DFT results

Compound	Space group	Theory	Remark	Net magnetic moment [μB/atom]
ScMgCo4B4	P21/m	r2SCAN meta-GGA	-	0.00
melilite-type Ba$_{2}$MgGe$_{2}$O$_{7}$	-	r²SCAN+rVV10	-	0.00
BaNi$_{3}$V$_{2}$O$_{8}$(OH)$_{2}$	R$\bar{3}$m, rhombohedral	r²SCAN+U	-	0.00
Gd$_{3}$AlO	P4/mbm, tetragonal	r2SCAN meta-GGA	-	4.54
SrPtZn	Cmcm, orthorhombic	r2SCAN meta-GGA	-	0.00
FeAlTiO$_{5}$	Cm, monoclinic	r²SCAN+U	-	0.00
Gd$_{2}$RuCd	P4/mmm, tetragonal	r2SCAN meta-GGA	-	3.62
Ba24Mn7NbO40	I-4m2	r²SCAN+U	the magnetic order is undecided	0.06